Simulation summary

- isolated slab with 16 metal-atom layers built from bulk P21/c HfO$_2$ in the ($\bar{1}$01) orientation, bare surfaces: r²SCAN+rVV10 (remark: not checked against measurements) spacing between cation layers 1 and 2 (counted from the surface, mean of both faces) 1.790 Å, spacing between cation layers 2 and 3 (counted from the surface, mean of both faces) 1.952 Å, spacing between cation layers 3 and 4 (counted from the surface, mean of both faces) 1.986 Å, spacing between cation layers 4 and 5 (counted from the surface, mean of both faces) 1.956 Å, spacing between cation layers 5 and 6 (counted from the surface, mean of both faces) 1.966 Å, spacing between cation layers 6 and 7 (counted from the surface, mean of both faces) 1.969 Å
- t-Hf$_{0.5}$Zr$_{0.5}$O$_2$ (101) slab in vacuum (P42/nmc, 5 cation layers), indices based on a 3.6 × 3.6 × 5.2 Å unit cell, alternating Hf/Zr layers, 1 extra O (peroxo) per 45 Å² on each side: r²SCAN+rVV10 (remark: not checked against measurements) spacing between cation layers 1 and 2 (counted from the surface, mean of both faces) 2.892 Å, spacing between cation layers 2 and 3 (counted from the surface, mean of both faces) 2.938 Å
- antipolar Pbca ZrO$_2$ (001) slab in vacuum (6 cation layers), indices in the a, b, c = 10.1, 5.3, 5.1 Å setting, adsorbate-free: r²SCAN+rVV10 (remark: not checked against measurements) spacing between cation layers 1 and 2 (counted from the surface, mean of both faces) 2.503 Å, spacing between cation layers 2 and 3 (counted from the surface, mean of both faces) 2.543 Å, spacing between cation layers 3 and 4 (counted from the surface, mean of both faces) 2.540 Å
- a free-standing (112) film of 6 cation layers cut from anatase (I41/amd) TiO2, with 4 H2O taken up on each face per 29 Å² cell: r²SCAN+rVV10 (remark: not checked against measurements) spacing between cation layers 1 and 2 (counted from the surface, mean of both faces) 2.315 Å, spacing between cation layers 2 and 3 (counted from the surface, mean of both faces) 2.335 Å, spacing between cation layers 3 and 4 (counted from the surface, mean of both faces) 2.325 Å